DFT results

SnSe5 (C2/m) by MACE-MPA-0+D3(BJ) (machine-learned potential) → formation energy -0.1 eV per atom
Zr2PdS6 (P-1) by MS1 (remark: doubtful: it includes the strain energy of another functional's geometry) → formation energy -1.1 eV per atom